Simulation summary

We ran r²SCAN on a neutral Sn vacancy (5-fold site) in La2Ir4AlSn3 (P-4m2) (30-atom cell, from the pure elements) and found that its formation energy is 3.04 eV.
When a film with its surfaces parallel to the (110) planes of Sc3BC3 (about 12 Å thick (on the ordered crystal's own axes), with Hf for the outermost Sc) is calculated with PBEsol, the mean distance to the nearest neighbour is 1.892 Å, the height between the outermost atoms is 9.514 Å and the distance from a replaced site to the nearest atom of the rest of the film is 2.145 Å.